Simulation summary

We ran PBEsol on r2SCAN+rVV10 geometries on a slab model of the monoclinic HfO$_2$ (001) surface (P21/c, free-standing, 6 cation layers) (2×1, bare, 2 Lu for Hf and 1 O vacancy per cell (53 Å²), dopants in the cation layer just beneath the outermost one) (remark: the same calculation in r2SCAN+rVV10 missed its lab check; includes a move of the O vacancy to the surface) and found that its Lu segregation energy relative to the film center, negative when favorable is -0.473 eV per Lu. When a slab model of the monoclinic ZrO$_2$ (001) surface (P21/c, free-standing, 6 cation layers) (2×1 surface cell, unpassivated surfaces, 2 Lu_Zr and 1 V_O per 54 Å² supercell, dopants in the first (outermost) cation layer) is calculated with one-shot HSE06 on r2SCAN+rVV10 orbitals and geometries (remark: the same calculation in r2SCAN+rVV10 missed its lab check; the doped film is only metastable with the dopants in the middle), the Lu segregation energy relative to the film center, negative when favorable is -0.375 eV per Lu.